First-principles data

r2SCAN run on 4H-SiC, (O_C + O_C) complex, 4H polytype, charge 0, on the C site with 4 Si at 1.88 to 1.90 Å, atom: O with 3 Si at 1.78 to 1.88 Å, part of the defect finished: ground-state Bader charge of O = -1.67 e
r2SCAN run on α-quartz SiO2 [P3221], F on O's site next to Hf on Si's site, charge +1 finished: Bader charge of one O atom 4.8 Å from the defect center = -1.61 e, Bader charge of one O atom 6.0 Å from the defect center = -1.61 e
r2SCAN run on Cu [Fm-3m, No. 225], decohesion at a (111) layer of interstitial oxygen atoms, O in the uncleaved crystal, O areal density 4.52 nm⁻², i.e. 1 per 4 primitive 2D cells, uncharged cell, interlayer spacing 2.06 Å at the cut finished: partial charge on oxygen from Bader analysis = -1.14 e, minimum O-Cu distance = 1.973 angstrom, out-of-plane expansion at the sheet = 0.37 angstrom
r2SCAN run on amorphous layers of HfO2 and SiO2 between TiN(001) contacts with 1.7 × 10¹⁴ cm⁻² of additional oxygen, O atom (bonded to 2 Si at 1.66 to 1.68 Å and 1 Ti at 2.41 Å; 2.3 Å into the amorphous SiO2 from the electrode's outer plane) in a stack (remark: one small model of the interface) finished: ground-state Bader charge of O = -1.68 e, change in the atom's electron count on creating its core hole, for bands within about 1 eV of the Fermi level = 0.00
r²SCAN on r²SCAN+rVV10 geometries run on pristine NiAl(110), O atom (bonded to C and Al, and to Al of the surface) of intact adsorbed AlMe2(OiPr), adsorbate coverage of 1.08 per nm² finished: ground-state Bader charge of O = -1.48 e, O Bader charge (core-hole state, incl. hole charge) = -0.88 e, Bader electrons gained by the adsorbate upon core-hole creation (overestimates the charge transfer) = 0.35
r2SCAN run on CoSi [P2_13, No. 198], point defect O_i, energetically preferred site, O with 2 Si and 2 Co neighbors finished: partial charge on oxygen from Bader analysis = -1.56 e, V_Bader(O) = 8.4 Å3
r²SCAN on r²SCAN+rVV10 geometries run on bare CoSi2(111) slab whose topmost trilayer is Si–Co–Si, O atom (bonded to H and C) of intact adsorbed EtCOOH, adsorbate coverage of 0.91 per nm² (remark: at best metastable, as a reacted form is lower) finished: ground-state Bader charge of O = -1.24 e, O Bader charge (core-hole state, incl. hole charge) = -0.79 e, Bader electrons gained by the adsorbate upon core-hole creation (overestimates the charge transfer) = 0.75
r²SCAN on r²SCAN+rVV10 geometries run on OH-terminated m-HfO2(-111) (terminal OH: 2.3 nm⁻², bridging OH: 2.3 nm⁻²), surface O atom (bonded to Hf, and to Hf of the adsorbate; accepting an H bond from O; 0.2 Å above the adsorbate-free surface's top heavy atom) beside the adsorbed product of the step (O)2Hf(NMe2)2* + H2O → (O)2Hf(NMe2)(OH)* + HNMe2 (earlier: Hf(NMe2)4 binds at O-H and loses NMe2 as HNMe2, then the grafted group loses NMe2 as HNMe2 to another O-H), adsorbate coverage of 0.76 per nm² (remark: the product may have lower forms) finished: ground-state Bader charge of O = -1.26 e, O Bader charge (core-hole state, incl. hole charge) = -0.75 e
r2SCAN run on orthorhombic Hf0.5Zr0.5O2 between W(001) electrodes, O atom (bonded to 1 Zr at 1.90 Å and 1 W at 1.91 Å with an angle of 142°; 1.7 Å into the orthorhombic Hf0.5Zr0.5O2 from the electrode's outer plane that the polarization points away from) in a stack (remark: one small model of the interface) finished: ground-state Bader charge of O = -1.25 e, change in the atom's electron count on creating its core hole, for bands within about 1 eV of the Fermi level = -0.01
r2SCAN run on bixbyite In2O3 [Ia-3], Hf on In's site next to interstitial O, charge +1, on the In site with 6 O at 2.13 to 2.23 Å, atom: O with 1 O at 1.48 Å, 1 Hf at 2.12 Å and 2 In at 2.18 to 2.30 Å, bonded to the defect's own O finished: ground-state Bader charge of O = -0.73 e, change in O Bader charge relative to the perfect crystal = 0.56 e
r²SCAN on r²SCAN+rVV10 geometries run on bare amorphous InGaZnO4, surface O atom (bonded to Ga, and to Mo of the adsorbate; 0.3 Å above the adsorbate-free surface's top heavy atom) beside reacted MoO2Cl2 (split into ClMoO2 (on Ga and O) and Cl (on Zn)), coverage 0.86 per nm² (remark: one small patch, and a learned potential made the glass; other products may be lower) finished: ground-state Bader charge of O = -1.02 e
r2SCAN run on beta-Ga2O3 [C2/m], Ge on Ga's site, charge +1, on the Ga site with 4 O at 1.84 to 1.87 Å, atom: O with 1 Ge at 1.77 Å and 2 Ga at 1.88 to 2.02 Å, 1.8 Å from the defect finished: ground-state Bader charge of O = -1.29 e, change in O Bader charge relative to the perfect crystal = 0.01 e
r2SCAN run on ordered Hf0.5Zr0.5O2 [Pc, No. 7], (Ga_Hf + H_i) complex, polar orthorhombic phase, Hf and Zr in alternate (001) planes, charge 0, atom: O with 1 Hf at 2.05 Å and 2 Zr at 2.06 to 2.18 Å, 1.8 Å from the defect finished: ground-state Bader charge of O = -1.31 e, change in O Bader charge relative to the perfect crystal = 0.04 e
r²SCAN on r²SCAN+rVV10 geometries run on Si(100)-(2×1) slab with one OH at the same end of every dimer in a row and one H at the opposite end, surface O atom (bonded to Si, and to Al of the adsorbate; level with the adsorbate-free surface's top heavy atom; one of 2 alike) beside the adsorbed product of the step O-H* + O-AlCl2* → (O)2AlCl* + HCl (earlier: AlCl3 monomer binds at O-H and loses Cl as HCl), adsorbate coverage of 0.85 per nm² (remark: the product may have lower forms) finished: ground-state Bader charge of O = -1.63 e, O Bader charge (core-hole state, incl. hole charge) = -0.93 e, CLS_max − CLS_min for O 1s over like atoms (initial state) = 0.05 eV
r²SCAN on r²SCAN+rVV10 geometries run on amorphous Al2O3 bearing 7.2 OH groups per square nanometer, surface O atom (bonded to H and 2 Al, and to Hf of the adsorbate; donating an H bond to O; 1.3 Å below the adsorbate-free surface's top heavy atom) beside intact adsorbed HfBr4, adsorbate coverage of 0.90 per nm² (remark: one small patch, and a learned potential made the glass; the surface is metastable, as it has a lower form; a bond of the surface opens) finished: ground-state Bader charge of O = -1.55 e, O Bader charge (core-hole state, incl. hole charge) = -0.95 e
r²SCAN on r²SCAN+rVV10 geometries run on hydroxylated anatase TiO2(001) surface (4.7 terminal OH/nm²), O atom (in C2F3O2; bonded to C, and to Ti of the surface) of the adsorbed product of the step OH* + CF3COOH → O2CCF3* + H2O, adsorbate coverage of 0.78 per nm² (remark: the real surface's full reconstruction is left out; the product may have lower forms) finished: ground-state Bader charge of O = -1.21 e, O Bader charge (core-hole state, incl. hole charge) = -0.71 e, Bader electrons gained by the adsorbate upon core-hole creation (overestimates the charge transfer) = 0.26
r2SCAN run on m-ZrO2, (Al_Zr + V_O) complex, O site (4 × Zr, 2.15–2.27 Å), q = -1 (remark: the vacancy's electrons may be shared out unevenly) finished: q_Bader(O) for one atom 3.0 Å from the defect center (higher of 2 distinct values at this distance) = -1.31 e, Bader charge of one Zr atom 3.0 Å from the defect center = 2.32 e, Bader charge of one O atom 3.1 Å from the defect center = -1.31 e, Bader charge of one O atom 3.3 Å from the defect center = -1.31 e, Bader charge of one Zr atom 3.3 Å from the defect center = 2.65 e, Bader charge of one O atom 3.4 Å from the defect center = -1.37 e
r²SCAN on r²SCAN+rVV10 geometries run on bare RuAl(110), O atom (in CHO2; bonded to H and C) of reacted HCOOH (split into CHO2 (on Al and Ru) and H (on Ru)), coverage 1.00 per nm² (remark: other products may be lower) finished: ground-state Bader charge of O = -1.21 e, O Bader charge (core-hole state, incl. hole charge) = -0.85 e, Bader electrons gained by the adsorbate upon core-hole creation (overestimates the charge transfer) = 0.69
r2SCAN run on rutile SnO2, (Sb_Sn + V_Sn) complex, charge -3, atom: O with 1 Sb at 1.89 Å and 1 Sn at 1.97 Å, 1.9 Å from the defect finished: ground-state Bader charge of O = -1.24 e, change in O Bader charge relative to the perfect crystal = 0.05 e
r2SCAN run on Pt(111)/a-HfO2/Pt(111), O atom (bonded to 3 Hf at 2.09 to 2.19 Å and 1 Pt at 2.14 Å; 1.9 Å into the amorphous HfO2 from the electrode's outer plane) in a stack (remark: one small model of the interface; the stack has a lower, rebuilt form) finished: ground-state Bader charge of O = -1.23 e, change in the atom's electron count on creating its core hole, for bands within about 1 eV of the Fermi level = -0.02
r2SCAN run on (010)-oriented monoclinic HfO2 between two (001)-oriented TiN electrodes, O atom (bonded to 2 Hf at 1.97 to 2.10 Å and 1 Ti at 2.08 Å; 3.0 Å from the defect's centre; 2.0 Å into the monoclinic HfO2(010) from the electrode's outer plane) at interstitial F (2.0 Å into the monoclinic HfO2(010) from the electrode's outer plane) in a stack (remark: one small model of the interface; the stack has a lower, rebuilt form; includes a wider rearrangement of the stack; atoms move off their sites) finished: ground-state Bader charge of O = -1.32 e, change in the atom's electron count on creating its core hole, for bands within about 1 eV of the Fermi level = -0.01
r2SCAN run on AuAl2 [Fm-3m], O trapped at a vacancy of Au, O next to 3 Al finished: partial charge on oxygen from Bader analysis = -1.78 e, V_Bader(O) = 15.8 Å3
r2SCAN run on Zr [P6_3/mmc, No. 194], point defect O_i, lowest-energy site, O coordinated by 6 Zr finished: partial charge on oxygen from Bader analysis = -1.49 e, V_Bader(O) = 10.2 Å3
r²SCAN on r²SCAN+rVV10 geometries run on gaseous pivalic acid (tBuCOOH), O atom (bonded to H and C), isolated molecule finished: ground-state Bader charge of O = -1.18 e, O Bader charge (core-hole state, incl. hole charge) = -0.68 e